Relaxed structures from a DFT study of B on N's site next to N on B's site in BN (P63/mmc); at the measured lattice

They can include metastable forms, forms that only their symmetry keeps from distorting, and reference structures, such as a clean host or a free molecule. Many lattices were held, and may come from another functional. Learned potentials proposed many of the starting structures, and made any amorphous part.

A supercell with the defect (84 B and 84 N atoms, charge -1, net moment 1 μB), relaxed in HSE06:
168
Lattice="-8.764 6.5056 -6.661 -8.764 6.5056 6.661 8.764 6.5056 -6.661" pbc="T T T"
B -0.395 12.516 -11.715
B 0.035 11.573 -8.353
B -6.227 9.399 -8.306
B -3.723 9.401 -8.315
B -1.218 9.403 -8.337
B 1.284 9.403 -8.345
B 3.787 9.401 -8.333
N -4.975 10.124 -8.313
N -2.471 10.124 -8.326
N 0.032 10.125 -8.349
N 2.536 10.123 -8.334
B -4.974 11.569 -8.328
B -2.469 11.571 -8.338
N -6.227 12.292 -8.329
N -3.723 12.292 -8.336
N -1.22 12.292 -8.338
B -6.228 13.738 -8.336
B -3.722 13.737 -8.343
B -1.218 13.736 -8.346
N -4.976 14.46 -8.341
N -2.472 14.46 -8.339
B -4.977 15.906 -8.336
N -6.228 16.629 -8.339
N -9.859 17.847 -5.228
B 5.109 5.665 -5.059
N -7.725 16.055 -5.059
B -9.147 16.597 -5.067
N 1.243 5.038 -5
N 3.783 4.986 -5.011
N -3.802 5.132 -4.999
N -1.28 5.085 -4.999
N -6.338 5.198 -4.997
B 2.53 5.728 -5.011
B -2.532 5.827 -4.998
B -0.008 5.779 -5.001
B -5.059 5.874 -4.986
B -7.559 6.046 -4.963
N 5.113 7.129 -5.045
N 0.009 7.222 -5.006
N 2.541 7.172 -5.022
N -9.826 7.317 -4.976
N -4.975 7.327 -4.969
N -2.497 7.273 -4.998
B 1.278 7.911 -5.015
B 3.827 7.856 -5.029
B 6.384 7.888 -5.008
B -3.737 8.024 -4.989
B -1.241 7.97 -5.005
N 3.773 9.308 -5.016
N -1.255 9.418 -5.009
N 1.25 9.356 -5.017
N -3.746 9.48 -4.997
N -6.211 9.557 -4.961
B 2.509 10.045 -5.013
B -10.013 10.147 -4.977
B -0.002 10.111 -5.012
B -7.474 10.248 -4.965
B -2.502 10.176 -5.007
B -4.983 10.251 -4.992
N -10.046 11.576 -4.986
N -2.532 11.626 -5.013
N -0.034 11.558 -5.013
N -7.514 11.672 -4.998
N -5.025 11.694 -5.01
B -8.795 12.319 -4.991
B -1.281 12.317 -5.012
B -6.291 12.421 -5.009
B -3.78 12.388 -5.015
N -8.829 13.744 -4.985
N -3.821 13.833 -5.02
N -1.311 13.765 -5.011
N -6.346 13.869 -5.021
B -2.562 14.519 -5.014
B -7.635 14.583 -5.02
B -5.09 14.576 -5.025
N -5.129 16.019 -5.026
B -6.419 16.773 -5.034
N -7.398 7.479 -4.871
B -8.658 8.141 -4.916
B -6.181 8.123 -4.928
N -8.719 9.547 -4.943
B -10.136 14.316 -4.915
N -10.218 15.694 -4.878
B -2.472 2.894 -1.659
N -3.724 3.618 -1.663
N -1.22 3.617 -1.654
N 1.285 3.618 -1.65
B -6.229 5.066 -1.663
B -3.725 5.064 -1.657
B -1.219 5.062 -1.654
B 1.285 5.062 -1.658
N -4.974 5.787 -1.652
N -2.471 5.786 -1.654
N 0.033 5.786 -1.659
B -7.479 7.231 -1.664
B -2.471 7.233 -1.654
B 0.033 7.233 -1.664
N -8.731 7.954 -1.664
N -1.219 7.956 -1.661
N 1.284 7.955 -1.675
B -11.236 9.399 -1.673
B -8.731 9.398 -1.665
B -6.226 9.4 -1.654
B -3.721 9.402 -1.658
B -1.218 9.404 -1.669
B 1.284 9.403 -1.675
N -12.488 10.123 -1.669
N -9.984 10.122 -1.663
N -7.479 10.123 -1.657
N -4.974 10.124 -1.656
N -2.47 10.124 -1.672
N 0.033 10.125 -1.68
B -14.993 11.571 -1.67
B -12.489 11.569 -1.658
B -9.983 11.568 -1.659
B -7.479 11.568 -1.663
B -4.973 11.57 -1.665
B -2.468 11.571 -1.673
B 0.033 11.573 -1.67
N -13.739 12.292 -1.659
N -11.235 12.291 -1.652
N -8.731 12.291 -1.661
N -6.227 12.292 -1.668
N -3.723 12.292 -1.673
N -1.22 12.293 -1.692
B -11.235 13.738 -1.651
B -8.731 13.738 -1.667
B -6.227 13.738 -1.674
B -3.722 13.738 -1.67
B -1.218 13.736 -1.664
N -9.983 14.46 -1.659
N -7.48 14.461 -1.676
N -4.976 14.46 -1.675
N -2.471 14.46 -1.668
B 0.033 2.892 -1.65
N -7.477 5.787 -1.646
B -4.975 7.233 -1.649
N -6.226 7.955 -1.644
N -3.722 7.956 -1.648
B -13.74 13.738 -1.646
N -14.991 14.46 -1.647
N -12.487 14.461 -1.646
B -12.608 10.197 1.65
N -2.507 11.26 1.559
N -2.468 2.85 1.669
B -3.745 3.529 1.66
N -6.303 4.985 1.656
N -3.803 4.97 1.673
B -7.548 5.746 1.656
B -5.062 5.689 1.676
B -2.57 5.703 1.693
N -5.11 7.125 1.7
N -2.62 7.115 1.742
N -7.581 7.195 1.663
B -3.875 7.82 1.745
B -6.335 7.897 1.682
B -8.821 7.953 1.657
N -6.346 9.347 1.679
N -8.829 9.401 1.661
N -11.342 9.456 1.652
B -2.687 9.877 1.728
B -5.094 10.048 1.696
B -10.075 10.147 1.659
B -7.571 10.099 1.665
N -3.925 9.24 1.767
N -7.477 5.786 4.97
B -7.48 7.23 5.008
N -8.731 7.955 5.002
